Task: estimate the r²SCAN on PBEsol geometries result for structurally amorphous Ta<sub>36</sub>Ti<sub>54</sub>N<sub>10</sub> (melt-quenched) (remark: a learned potential made the glass).
Answer: rough share of the projected density of states at the Fermi level (on Ta) 37 %, rough share of the projected density of states at the Fermi level (on Ti) 62 % and rough share of the projected density of states at the Fermi level (on N) 0.0 %

Task: estimate the HSE06-D3(BJ)//r²SCAN+rVV10 result for the reaction O-InEt2* + H2O → O-InEt(OH)* + C2H6 (co-reactant's ligand exchange; following O-H* + InEt3 → O-InEt2* + C2H6; the grafted In is bonded to one O and one OH of the surface) on hydroxylated wurtzite ZnO(0001), OH_br density = 5.6 nm⁻² (br = bridging) (1.08 nm² cell) (remark: not checked against measurements; the polar slab has an unscreened field).
Answer: adsorption energy before reaction (negative if bound) -1.41 eV, reaction energy (from the separated reactants to the separated products) -0.91 eV, reaction energy (from the separated reactants to the separated products, at the best site found) -1.01 eV, reaction energy (from the separated reactants to the adsorbed products, before desorption) -1.27 eV and desorption energy of the gaseous product 0.36 eV